{"formula": "monoclinic HfPtS2Se2", "sg": "Pm", "case": "sheet, 1L", "xc": "DFT-r2SCAN", "remark": "doubtful", "VBM depth below vacuum [eV]": 6.03}
{"formula": "monoclinic GaAlO3(100) slab", "sg": "C2/m", "case": "film thickness 11.7 Å", "xc": "DFT-PBEsol", "VBM depth below vacuum [eV]": 6.83}
{"formula": "1T-SnSSe", "case": "sheet, 4 ML", "xc": "PBEsol+D3", "remark": "doubtful", "VBM depth below vacuum [eV]": 5.56}
{"formula": "tin monoxide", "case": "sheet", "xc": "DFT-PBE", "VBM depth below vacuum [eV]": 5.35}
{"formula": "monoclinic WMoS3Se", "sg": "Cm", "case": "sheet, 1L", "xc": "HSE06@PBE", "remark": "doubtful", "VBM depth below vacuum [eV]": 6.01}
{"formula": "4H diamond (carbon)", "case": "(0001) slab, 12.4 Å film with H-terminated surfaces", "xc": "DFT-PBEsol", "VBM depth below vacuum [eV]": 3.40}
{"formula": "hexagonal AgRhO2(10-10) slab", "sg": "P63/mmc", "case": "film thickness 13.2 Å", "xc": "PW91", "VBM depth below vacuum [eV]": 4.69}
{"formula": "tetragonal ZnSn3O4", "sg": "I4mm", "case": "sheet, 2 ML", "xc": "r2SCAN+D3(BJ)", "remark": "doubtful", "VBM depth below vacuum [eV]": 5.38}
{"formula": "calcium fluoride", "case": "(111) film, about 9 Å thick, with chlorine in place of the outermost fluorine", "xc": "DFT-r2SCAN", "VBM depth below vacuum [eV]": 8.96}
{"formula": "InAlSb2", "sg": "P3m1", "case": "(11-20) surface, 8.9 Å film", "xc": "HSE06@PBE", "VBM depth below vacuum [eV]": 5.16}
{"formula": "6H-zinc sulfide(10-10) slab", "sg": "P63mc", "case": "film thickness 11.1 Å", "xc": "PBE0@PBE", "VBM depth below vacuum [eV]": 6.30, "experiment": "ZnS (phase not stated): ionisation energy 7.6 eV"}
{"formula": "thortveitite-type magnesium pyroarsenate(110) slab", "case": "film thickness 10.4 Å", "xc": "PBE+D3", "VBM depth below vacuum [eV]": 7.30}